formula; space group; method; remark; E_form [eV/atom]
NbMnAs; P-62m, #189; HSE06; "not the ground state; doubtful: it includes the strain energy of another functional's geometry"; -0.3
Pb3Cd2Se5; R-3m; LAK; doubtful: it includes the strain energy of another functional's geometry; -0.7
PtTa2Te6; P-1, #2; vdW-DF; doubtful: it includes the strain energy of another functional's geometry; -0.2
Hg2CuTi-type Mn2CuSi; -; SevenNet-l3i5 (machine-learned potential); -; -0.1
TaNi7; Fm-3m; MACE-MPA-0 (machine-learned potential); -; -0.1
Pd3Au8; C2/m; LDA; doubtful: it includes the strain energy of another functional's geometry; 0.0
Sr2LiAgP2; Pmm2, #25; r²SCAN; -; -1.0
MgPbZnSe3; P3m1, #156; HSE06; doubtful: it includes the strain energy of another functional's geometry; -0.8
Pd5AgSe; P4/mmm; HSE06; -; -0.3
HfV3Cd2C2; P3m1, #156; r²SCAN; -; -0.4
Zr2SiC; P63/mmc; LAK; doubtful: it includes the strain energy of another functional's geometry; -0.8
HfPdCu; I4mm, #107; LDA; doubtful: it includes the strain energy of another functional's geometry; -0.5